Computed values

TiTaNbN3 [Imm2], +1.2% biaxial strain in the (010) plane | rSCAN | DOS within ~0.2 eV of EF: 0.353 states/eV per atom
MnCo [P6̄m2], -1.5% uniaxial strain parallel to [0001] | TPSS | DOS within ~0.2 eV of EF: 1.271 states/eV per atom | Fermi-surface average of vF: 3.195 10⁵ m/s
Na2PbSiO4 [Pmmm] | DFT-r2SCAN | DOS within ~0.2 eV of EF: 0.185 states/eV per atom
CdCuH2F2 [Cmmm] | rev-vdW-DF2 | DOS within ~0.2 eV of EF: 0.248 states/eV per atom